- amorphous In-Ga-Zn-O (In:Ga:Zn = 1:3:2), O atom (neighbours Ga at 1.82 Å (which has 4 O), Zn at 1.94 Å (4 O), Ga at 1.97 Å (4 O); 2.6 Å from the defect) at interstitial H (charge -1; as H on metal; nearest metals Ga at 1.6 Å, Zn at 1.8 Å, Ga at 3.0 Å, Ga at 3.3 Å and Zn at 3.4 Å): LAK ΔSCF on r2SCAN geometries (remark: not checked against measurements; a learned potential made the glass; usually not the lowest form at this charge; without the cell's charged background, about 0.2 eV higher per unit of positive charge) core-level O 1s binding-energy shift (relative to its element's mean in the defect-free film) -0.16 eV
- amorphous In-Ga-Zn-O (In:Ga:Zn = 3:1:1), O atom (neighbours In at 2.14 Å (which has 6 O), In at 2.19 Å (6 O), In at 2.21 Å (6 O), In at 2.35 Å (5 O); 3.03 Å from the defect) at interstitial H (charge -1; as H on metal; nearest metals In at 1.7 Å, In at 2.1 Å, In at 3.1 Å, In at 3.5 Å and Ga at 4.0 Å): HSE06 ΔSCF on r2SCAN geometries (remark: not checked against measurements; a learned potential made the glass; usually not the lowest form at this charge; includes a lasting rearrangement of the glass; without the cell's charged background, about 0.2 eV higher per unit of positive charge) core-level O 1s binding-energy shift (relative to its element's mean in the defect-free film) -0.66 eV